{"formula": "Ba3MgO8Si2", "sg": "No. 147", "xc": "r2SCAN meta-GGA", "K_0 [GPa]": 101}
{"formula": "Mg4NiSn", "sg": "Immm", "xc": "r2SCAN meta-GGA", "stiffness coefficient c44 [GPa]": 32.8, "stiffness coefficient c55 [GPa]": 4.5, "stiffness coefficient c66 [GPa]": 8.5}